| Compound | Case | Method | Remark | Result |
|---|---|---|---|---|
| amorphous HfO2 with 6.7 OH per nm² | C atom (in C9H17N2Zr; bonded to 3 H and N; C-N 1.47 Å) of the adsorbed product of the step O-H* + ZrCp(NMe2)3 → O-Zr(C5H5)(NMe2)2* + HNMe2, coverage 0.84 per nm² | HSE06 ΔSCF on r2SCAN+rVV10 geometries | not checked against measurements; one small patch, and a learned potential made the glass; the product may have lower forms | carbon 1s binding energy minus that of carbon bonded to 3 hydrogen atoms and one nitrogen atom in gaseous ZrCp(NMe2)3 -0.68 eV |
| α-cristobalite SiO2(101) with 4.9 OCH3 per nm² | C atom (in C2H6N; bonded to 3 H and N; one of 2 alike) of reacted SiMe3(NMe2) (split into C3H9Si (on O) and C3H9N (with CH3 from the slab, with no bond to the surface)), coverage 0.61 per nm² | HSE06 ΔSCF on r2SCAN+rVV10 geometries | not checked against measurements; other products may be lower | C 1s binding energy shift vs. C bound to 3 H and N in gas-phase DMATMS -1.01 eV |